Computed values

α-cristobalite SiO2(101) with 4.9 single silanols per nm², band of the Si-O stretch of OH bonded to Si (mixed with the bend of OH bonded to Si; motion of the slab's own bonds; the lower in wavenumber of 2 such; one mode per cell) at the reacting site before the step O-MoOCl3* + H2S → O-MoOCl2(SH)* + HCl (earlier: MoOCl4 binds at O-H and loses Cl as HCl), 1.6 nm² cell by r²SCAN+rVV10 (remark: not checked against measurements; less sure, as it couples to atoms that were held) => IR intensity per cell from the dynamic dipole normal to the surface 35 km/mol
β-Si₃N₄(0001) with 6.0 NH₂/nm² and 6.0 NH/nm², band of the bend of NH bonded to Mo and Si (mixed with the Mo-N stretch of N bonded to C and Mo; one mode per cell) at the reacting site after the step N-H* + Mo(NtBu)2(NMe2)2 → N-Mo(NtBu)2(NMe2)* + HNMe2, 1.5 nm² cell by DFT (PBEsol) (remark: not checked against measurements; the product may have lower forms) => IR intensity per cell from the dynamic dipole normal to the surface 53 km/mol
H–Si(100)(2×1) with one Si–H bond per dimer atom, band of the antisymmetric C-H stretch of CH2 bonded to two C (one mode per cell) at the reacting site after the step Si-H* + Ru(EtCp)(dmpd) → Si-Ru(EtCp)* + Hdmpd (dmpd = 2,4-dimethylpentadienyl), 1.2 nm² cell by rev-vdW-DF2 (remark: not checked against measurements; the product may have lower forms) => IR intensity per cell from the dynamic dipole normal to the surface 0.1 km/mol
HfO₂(-111) (monoclinic, hydroxylated, terminal OH 2.3/nm², bridging OH 2.3/nm²), band of the scissor of CH2 bonded to two C (one mode per cell) at the reacting site after the step O-H* + Ru(EtCp)(dmpd) → O-Ru(EtCp)* + Hdmpd (dmpd = 2,4-dimethylpentadienyl), 1.3 nm² cell by DFT (PBEsol) (remark: not checked against measurements; the product may have lower forms) => IR intensity per cell from the dynamic dipole normal to the surface 1.1 km/mol
clean Mo(110) surface, band of the Si-H stretch of SiH bonded to four Mo (one mode per cell) at the reacting site after the step SiH2Cl* → SiH2* + Cl* (earlier: SiH2Cl2 dissociates at its bond to Cl), 1.1 nm² cell by DFT (PBEsol) (remark: not checked against measurements; the product may have lower forms) => IR intensity per cell from the dynamic dipole normal to the surface 27 km/mol
clean Rh(111) surface, band of the antisymmetric Ti-Cl stretch of Cl bonded to Rh and Ti (one mode per cell) at the reacting site before the step TiCl3* → TiCl2* + Cl* (earlier: TiCl4 dissociates at its bond to Cl), 1.0 nm² cell by r²SCAN+rVV10 (remark: not checked against measurements) => IR intensity per cell from the dynamic dipole normal to the surface 0.0 km/mol
clean anatase TiO₂(101), band of the Mo-O stretch of O bonded to Mo and two Ti (mixed with the symmetric Mo-O stretch of O bonded to Mo and Ti; one mode per cell) at the reacting site after the step MoO2Cl* → MoO2* + Cl* (earlier: MoO2Cl2 dissociates at its bond to Cl), 1.2 nm² cell by rev-vdW-DF2 (remark: not checked against measurements; the product may have lower forms; less sure, as it couples to atoms that were held) => IR intensity per cell from the dynamic dipole normal to the surface 24 km/mol
4H-SiC(0001) with 1 ML of OH atop the surface Si atoms, band of the O-H stretch of hydrogen-bonded OH bonded to Hf and Si (the lower in wavenumber of 2 such; one mode per cell) at the reacting site after the step O-H* + Hf(NMe2)4 → O-Hf(NMe2)3* + HNMe2, 1.0 nm² cell by r²SCAN+rVV10 (remark: not checked against measurements; an idealized termination; the product may have lower forms) => IR intensity per cell from the dynamic dipole normal to the surface 0.9 km/mol
AlN(10-10), with one NH2 on each top Al and one H on each top N, band of the Hf-N stretch of NH2 bonded to Hf (mixed with the antisymmetric Al-N stretch of NH bonded to three Al; one mode per cell) at the reacting site before the step N-H* + N-Hf(NH2)3* → (N)2Hf(NH2)2* + NH3 (earlier: HfCl4 binds at N-H and loses Cl as HCl, then NH3 replaces the grafted group's Cl with NH2, releasing HCl (three times)), 0.9 nm² cell by r²SCAN+rVV10 (remark: not checked against measurements; less sure, as it couples to atoms that were held) => IR intensity per cell from the dynamic dipole normal to the surface 10 km/mol
hydroxylated α-Al2O3(0001), with 15.3 bridging OH per nm², band of the bend of CH bonded to two C (mixed with the bend of CH bonded to two C and Hf; the 7th highest in wavenumber of 7 such; one mode per cell) at the reacting site after the step O-H* + Hf(MeCp)2Me(OMe) → O-Hf(MeCp)2(OMe)* + CH4, 1.4 nm² cell by DFT (PBEsol) (remark: not checked against measurements; the product may have lower forms) => IR intensity per cell from the dynamic dipole normal to the surface 5.4 km/mol
zinc-blende ZnS(110), with one H2S for each top Zn, a third of them split into SH and H, band of the scissor of SH2 bonded to Zn (4 modes per cell), 1.2 nm² cell by r²SCAN+rVV10 (remark: not checked against measurements) => IR intensity per cell from the dynamic dipole normal to the surface 3.1 km/mol
clean Ru(0001) surface, band of the antisymmetric C-H stretch of CH3 bonded to Si (3 modes per cell) at the reacting site after the step SiMe3* → SiMe2* + Me* (earlier: SiMe3(NMe2) dissociates at its bond to NMe2), 1.0 nm² cell by rev-vdW-DF2 (remark: not checked against measurements; the product may have lower forms) => IR intensity per cell from the dynamic dipole normal to the surface 1.7 km/mol